DFT results

B4PAsSb2 (Pmm2) / r2SCAN / unit cell dimension a 3.501 Å / cell length b 3.504 Å / lattice constant c 9.970 Å / crystallographic density D_x 5.332 g/cc / mean distance to the closest neighbouring atom 2.124 Å
B8 BeTe, at 5 GPa / r2SCAN / unit cell dimension a 3.771 Å / lattice constant c 5.917 Å / crystallographic density D_x 6.226 g/cc / mean distance to the closest neighbouring atom 2.632 Å / minimum first-shell coordination distance d_min of Te 2.632 Å / maximum distance from Te to its first-shell neighbors 2.632 Å; vs lab value: BeTe (F-43m) at ambient pressure: density = 5.09 g/cm³
Co₄Rh₃Ni (No. 99) / PBEsol / unit cell dimension a 2.593 Å / lattice constant c 13.88 Å / crystallographic density D_x 10.73 g/cc / mean distance to the closest neighbouring atom 2.497 Å / minimum first-shell coordination distance d_min of Ni 2.565 Å / maximum distance from Ni to its first-shell neighbors 2.593 Å
Cs2AuH5 (I4mm), -3% biaxial strain in the (001) plane / HSE06 / unit cell dimension a 6.126 Å / lattice constant c 9.726 Å / crystallographic density D_x 4.256 g/cc / mean distance to the closest neighbouring atom 2.037 Å / minimum first-shell coordination distance d_min of Cs 3.088 Å / maximum distance from Cs to its first-shell neighbors 3.340 Å
S (No. 221), at 1.5 GPa / r2SCAN / unit cell dimension a 2.554 Å / crystallographic density D_x 3.194 g/cc / mean distance to the closest neighbouring atom 2.554 Å / avg. NN distance at the S site (6 neighbors) 2.554 Å; vs lab value: S (Fddd) at ambient pressure: density = 2 g/cm³ (293 K, crystalline)
ordered Ga₀.₇₅Al₀.₂₅P₀.₂₅Sb₀.₇₅ (No. 160) / r2SCAN / unit cell dimension a 4.236 Å / lattice constant c 41.41 Å / crystallographic density D_x 4.896 g/cc / mean distance to the closest neighbouring atom 2.545 Å / minimum first-shell coordination distance d_min of Al 2.365 Å / maximum distance from Al to its first-shell neighbors 2.628 Å
BaBiAsO6 (P312) / r2SCAN / unit cell dimension a 5.286 Å / lattice constant c 5.776 Å / crystallographic density D_x 6.144 g/cc / mean distance to the closest neighbouring atom 1.979 Å
LaAu3As2 (C2/m) / PBEsol / unit cell dimension a 16.10 Å / cell length b 4.410 Å / lattice constant c 7.782 Å / crystallographic density D_x 11.70 g/cc / mean distance to the closest neighbouring atom 2.620 Å / lattice parameter β (conventional cell) 115.3 °